crystal; symmetry; system; theory; remark; result
Si6C4SnGe; Cm; -; PET-MAD-S 1.6 (machine-learned potential); -; formation enthalpy 0.48 eV per atom
Fe3N2; I4/mmm, No. 139; -0.75% uniaxial strain along [100]; GGA-PBEsol; not the ground state; magnetization M 0.00 μB/atom
Au4Sc; I4/m, No. 87; +2.4% uniaxial strain along [110]; HSE06 hybrid DFT; -; mean atomic volume 17.9 Å^3/atom
CaSrBr2; R-3m, No. 166; -3% uniaxial strain along [1-100]; optB86b-vdW; -; computed VBM–CBM gap 0.00 eV
AlRbPH; P63mc, No. 186; -; GGA-PBEsol; -; ΘD (elastic) 362.1 K
Al3GaInN5; Imm2, No. 44; -; PET-OMat-S (machine-learned potential); -; mean atomic volume 11.8 Å^3/atom
CaK2IBr3; Cm, No. 8; +3% uniaxial strain along [010]; MS0; -; computed lowest direct band-gap energy E_dir 4.545 eV
BaAs; P-6m2, No. 187; -; r2SCAN meta-GGA; -; "ρ_calc 4.825 g/cc; average nearest-neighbor distance 2.997 Å; cell length a 5.175 Å; unit cell dimension c 6.299 Å; mean distance between the As site and its first-shell neighbors 2.607 Å"
SrMgTi2SnO8; Cm; -; vdW-DF-cx; -; computed VBM–CBM gap 2.94 eV
AlVB; Cmcm, No. 63; -; HSE06 hybrid DFT; -; mean atomic volume 10.7 Å^3/atom
Ga5InAs6; P31m, No. 157; -3% uniaxial strain along [11-20]; GFN1-xTB (tight binding); -; min. optical phonon freq. at Γ (imag. as negative) 38.39 1/cm
Ta2TiB6; P6/mmm; -; SevenNet-0 (machine-learned potential); -; min. optical phonon freq. at Γ (imag. as negative) 105.3 1/cm
WVGe4; C2/m, No. 12; -; PET-OMAD-S (machine-learned potential); -; min. optical phonon freq. at Γ (imag. as negative) 134.2 1/cm
ZnIr2V; P4/mmm, No. 123; at 4 GPa; GGA-PBEsol; -; min. optical phonon freq. at Γ (imag. as negative) 92.33 1/cm
CaBeSSe; P3m1, No. 156; -; WC; -; computed VBM–CBM gap 1.59 eV
CsPSSe2; Immm, No. 71; -; r²SCAN+SOC; -; computed VBM–CBM gap 1.62 eV